DFT results

Within r²SCAN+rVV10, the reaction Ge-Ge + HCl → Ge-Cl + H-Ge of one molecule with one Ge-Ge bond in amorphous GeSe (at one 2.59 Å bond picked for a low product, with the attacked Ge bonded to 2 Se and 1 Ge, and the leaving Ge to 3 Se and 1 Ge at angles of 107°, 116° and 122° to the bond, in the product) (remark: a learned potential made the glass; the molecule splits at another bond first) is found to have a distance from the attacked Ge to the leaving Ge of 4.13 Å, a distance from the attacked Ge to the molecule's Cl of 2.25 Å, a distance from the molecule's Cl to the transferred H of 4.90 Å and a distance from the leaving Ge to the transferred H of 1.54 Å.